ordered inverse spinel SnZn2O4 (P4122), O-site H, Wyckoff site 8d, coordinated by 3 Zn and 1 Sn at an average distance of 2.04 Å by HSE06 + a hydrogenic model with r2SCAN's band mass (remark: the host's gap may be too narrow; this method missed its lab check) → transition level above valence band (+1/0) 3.30 eV, transition level below conduction band (+1/0) 0.03 eV
amorphous form of InGaZnO4, hydroxyl's O at interstitial H (charge -1; with two electrons trapped on metals) by LAK ΔSCF on r2SCAN geometries (remark: a learned potential made the glass; without the cell's charged background, about 0.2 eV higher per unit of positive charge; some sites may ionize in a larger cell; some sites aren't minima in HSE06; most sites include a lasting rearrangement of the glass; most sites are probably less stable than at charge +1) → core-level O 1s binding-energy shift (relative to its element's mean in the defect-free film, mean over 63 sites) 1.21 eV, core-level O 1s binding-energy shift (relative to its element's mean in the defect-free film, lowest of 63 sites) 0.07 eV, core-level O 1s binding-energy shift (relative to its element's mean in the defect-free film, highest of 63 sites) 2.33 eV, core-level O 1s binding-energy shift (relative to its element's mean in the defect-free film, mean over the 4 sites where it's bonded to 2 Ga) 1.59 eV, core-level O 1s binding-energy shift (relative to its element's mean in the defect-free film, mean over the 3 sites where it's bonded to 2 Ga and 1 Zn) 1.13 eV, core-level O 1s binding-energy shift (relative to its element's mean in the defect-free film, mean over the 7 sites where it's bonded to 1 Ga and 1 Zn) 0.93 eV
Σ59 (553)[1-10] symmetric tilt grain boundary in fcc Ir by r²SCAN → shortest Ir-Ir distance 2.52 Å
ZrO2 (polar orthorhombic Pca2₁) doped with Cr on 12.5% of the cation sublattice and charge-balanced by vacancies on 3.12% of O sites, zero stress, single Zr28Cr4O62 SQS, lowest-energy unconstrained switching path found, 32 f.u. reversed by HSE06 on r2SCAN+rVV10 geometries (remark: the saddle is unconfirmed) → theoretical band gap (at the transition state) 3.38 eV
gas-phase dissociative electron attachment e⁻ + Ir(acac)(CO)2 → Ir(acac)(CO)⁻ + CO, acac: acetylacetonato by B2GP-PLYP-D3(BJ)//ωB97X-D3(BJ) (remark: not checked against measurements) → thermochemical threshold energy at 0 K 1.42 eV
OH-terminated α-Al2O3(0001) with 15.3 bridging OH nm⁻², band of the O-H stretch of weakly hydrogen-bonded OH bonded to two Al (3 modes per cell) at the reacting site before the step O-H* + O-HfCl3* → (O)2HfCl2* + HCl (earlier: HfCl4 binds at O-H and loses Cl as HCl), simulation cell of 1.4 nm² by GGA-PBEsol → mean length of the stretching bonds 0.979 Å
bare Ru(0001), Br atom (bonded to 3 Ru of the surface) of reacted HBr (split into Br (on Ru) and H (on Ru)), coverage 0.99 per nm² by PBEsol ΔSCF on r2SCAN+rVV10 geometries (remark: not checked against measurements; other products may be lower) → core-level Br 3d5/2 binding-energy shift (relative to Br bonded to H in gaseous HBr, after adding the adsorbate-free surface's work function) -2.78 eV
tetragonal P42/nmc ZrO2 with Bi substituting 6.25% of the cation sites and charge-compensating vacancies on 1.56% of the O sites, stress-free, Zr30Bi2O63 SQS supercell, one configuration by GGA-PBEsol (remark: not checked against measurements) → mean optical permittivity 5.70
the reaction Al(Me-amd)(CH3)* → Al(CH3)* + Me-amd* on Al/Ir-terminated IrAl(110), Me-amd: N,N'-dimethylacetamidinate by harmonic transition-state theory on rev-vdW-DF2 (remark: this method missed its lab check on barriers; the saddle has no imaginary mode on a rigid slab) → log10 of the forward rate constant in s⁻¹ (200 °C) 8.8, log10 of the forward rate constant in s⁻¹ (300 °C) 9.2, log10 of the forward rate constant in s⁻¹ (400 °C) 9.5, log10 of the backward rate constant in s⁻¹ (300 °C, per site at unit coverages) 9.2
amorphous Al3V, melt-quenched by GGA-PBEsol (remark: a learned potential made the glass) → density of states at the Fermi level 0.58 states/(eV atom), energy above the I4/mmm crystal 0.239 eV/atom
Si40O40N18C10H14 model of amorphous SiOCN with 11 at.% hydrogen, reaction Si-C + NH3 → Si-NH2 + H-C of one molecule with one Si-C bond, product state for one representative 1.84 Å Si–C bond, attacked Si initially coordinated by 1 O and 3 C, leaving C by 2 H and 2 Si at 105°, 109° and 114° to that bond by r2SCAN+rVV10 (remark: the glass is a bond-switching model) → distance from the attacked Si to the leaving C 3.35 Å, distance from the attacked Si to the molecule's N 1.70 Å, distance from the molecule's N to the transferred H 2.59 Å, distance from the leaving C to the transferred H 1.09 Å
dried non-crystalline SiO2 with strained, surface-exposed Si and free OH at an areal density of 1.4 nm⁻², C atom (bonded to H, N and C) of intact adsorbed pyrrole, adsorption density 0.69 nm⁻² by r2SCAN ΔSCF on r2SCAN+rVV10 geometries (remark: not checked against measurements; one small patch, and a learned potential made the glass; the surface is metastable, as it has a lower form) → initial-state part of the C 1s shift (relative to C bonded to H, N and C in gaseous pyrrole) 2.87 eV
gas-phase ion-pair formation e⁻ + SH(OiPr) → S(OiPr)⁺ + H⁻ + e⁻ by ωB97M-V//ωB97X-D3(BJ) (remark: not checked against measurements) → thermochemical threshold energy at 0 K 10.89 eV
one N atom replacing one O atom in amorphous In-Zn oxide (In:Zn atomic ratio 1:5), in place of an O atom that was bonded to four Zn atoms at 1.93, 1.99, 2.04 and 2.07 Å by r²SCAN (remark: a learned potential made the glass; not checked against measurements, and a related check on crystals missed; one site in one model; in a larger cell the conduction band may take its electrons) → transition level above valence band (+1/-1) 0.72 eV
free pair of neutral argon and osmium atoms, lowest state found, a positive value means Os is the positive end of the dipole by scalar-relativistic r2SCAN → dipole moment (2.2 Å apart) -3.01 D, dipole moment (2.4 Å apart) -2.50 D, dipole moment (2.6 Å apart) -1.99 D, dipole moment (2.8 Å apart) -1.52 D, dipole moment (3 Å apart) -1.12 D, dipole moment (3.25 Å apart) -0.73 D
cuprite Cu2O, pair made of interstitial H and interstitial H, charge 0, C1 symmetry, local vibrational mode: the 5th highest of 6 found about its light atoms, a bend or wag of H across its bonds to Cu and Cu by r²SCAN (remark: the structure may be metastable in r2SCAN; the defect has a further local mode, which wasn't calculated) → harmonic wavenumber 817 cm-1, harmonic wavenumber (¹⁸O in place of ¹⁶O at an O 0.98 Å from the defect's H) 812 cm-1
AlCl3 adsorbed on hydroxylated monoclinic HfO2(-111), with 2.3 terminal OH, 2.3 bridging OH and 2.3 H2O per nm², coverage 0.76 per nm², intact by HSE06-D3//r2SCAN+rVV10 (remark: not checked against measurements; a bond of the surface opens) → adsorption energy (against half a free Al2Cl6 molecule) -2.49 eV
free pair of neutral lithium and niobium atoms, lowest-lying state found, central collision (b = 0), energy in the centre-of-mass frame by scalar-relativistic Hartree-Fock (remark: not checked against measurements) → distance of closest approach (at 1000 eV) 0.3146 Å, distance of closest approach (at 3000 eV) 0.1804 Å
free pair of neutral vanadium and osmium atoms, lowest-energy spin-unrestricted solution found by scalar-relativistic r2SCAN → net number of unpaired spins (1.3 Å apart) 1, net number of unpaired spins (1.4 Å apart) 1, net number of unpaired spins (1.5 Å apart) 1, net number of unpaired spins (1.6 Å apart) 1
amorphous In-Ga-Zn oxide (In:Ga:Zn = 1:3:6), Zn atom (bonded to 3 O; to 4 O without the defect; 2.52 Å from the defect) at an O vacancy (charge 0; the missing O was bonded to 1 Ga and 3 Zn; nearest metals Ga at 1.6 Å, Zn at 1.6 Å, Zn at 1.9 Å, Zn at 2.5 Å and Zn at 3.3 Å) by HSE06 on r2SCAN geometries (remark: such values missed their lab check; a learned potential made the glass) → quadrupole coupling C_Q of ⁶⁷Zn 49.5 MHz
amorphous In-Zn-O with In:Zn = 1:1, O atom (neighbours Zn at 1.98 Å (which has 4 O), Zn at 2.00 Å (4 O), Zn at 2.06 Å (4 O), In at 2.17 Å (5 O); 2.73 Å from the defect) at an O vacancy (charge 0; the missing O was bonded to 3 In; nearest metals In at 1.8 Å, In at 1.9 Å, In at 2.7 Å, Zn at 3.0 Å and Zn at 3.3 Å) by r²SCAN (remark: such values missed their lab check; a learned potential made the glass) → quadrupole coupling C_Q of ¹⁷O -2.19 MHz, field-gradient asymmetry η 0.61
Cu_6 supported on Si(100)(2×1)-H, two H per dimer (one on each dimer atom), best structure from the search, no reaction with the substrate by HSE06+D3(BJ)//r2SCAN+rVV10 (remark: the same calculation in r2SCAN+rVV10 missed its lab check; rests on an intact structure that is metastable against reacting with the surface) → binding energy per atom against free atoms (positive if bound) 2.42 eV, energy to split into adsorbed clusters of 4 and 2 atoms 1.05 eV
amorphous In-Ga oxide (In:Ga = 3:1), O atom (neighbours Ga at 1.88 Å (which has 4 O), Ga at 1.94 Å (5 O), In at 2.12 Å (5 O); 2.93 Å from the defect) at an O vacancy (charge 0; the missing O was bonded to 3 In and 1 Ga; nearest metals Ga at 1.6 Å, In at 1.9 Å, In at 2.4 Å, In at 2.5 Å and In at 3.7 Å), 1 eV broadening, energy scale calibrated to ZnO's measured peak by r2SCAN with a full core hole (remark: not checked against measurements; a learned potential made the glass) → peak cross-section of the O K-edge absorption (1st of 5 peaks) 0.82 Mb, peak cross-section of the O K-edge absorption (2nd of 5 peaks) 0.76 Mb, peak cross-section of the O K-edge absorption (3rd of 5 peaks) 0.70 Mb, peak cross-section of the O K-edge absorption (4th of 5 peaks) 0.63 Mb, peak cross-section of the O K-edge absorption (5th of 5 peaks) 0.67 Mb
SrTiO3–LaAlO3 perovskite superlattice with (111) orientation, alternating 1 and 1 cation layers, stress-free, space group I-4 by r2SCAN+rVV10 (remark: not checked against measurements; its symmetry isn't settled) → effective coordination number of La 11.0, largest displacement of La from its ideal site 0.00 Å, mean bond length of Al 1.900 Å, shortest bond of Al 1.900 Å, effective coordination number of Al 6, largest displacement of Al from its ideal site 0.00 Å